DFT results

crystal  space group  functional  electron effective mass [m₀]
γ-O₇Si₂Y₂  No. 14  DFT-r2SCAN  0.56
Ag2MoO4  Cm  DFT-r2SCAN  0.92
TlSr2AtO6  R3  DFT-r2SCAN  0.39
F₆InNaSn  No. 102  DFT-r2SCAN  1.50
Pr₂Se₄Sr  No. 122  r²SCAN+rVV10  0.60
C10H11ClN3O4P  P-1  r²SCAN+rVV10  5.70
C₁₀H₉N₃OS  No. 2  r²SCAN+rVV10  13.00
O₂₃Rb₆Si₁₀  No. 189  DFT-r2SCAN  0.50
K₈Sb₂Se  No. 71  r²SCAN+rVV10  0.22
As₂MnO₇Rb  No. 2  r²SCAN+U  1.40
AsCaF₇  No. 2  DFT-r2SCAN  1.10
K2AgSbS4  Pnn2  r²SCAN+rVV10  0.53
Zn3BeS4  I-42m  DFT-r2SCAN  0.25
Bi₂CaLi₄  No. 166  DFT-r2SCAN  0.37
CuSbSe₃Sr  No. 11  r²SCAN+rVV10  0.30
AuBiS₂  No. 8  r²SCAN+rVV10  0.30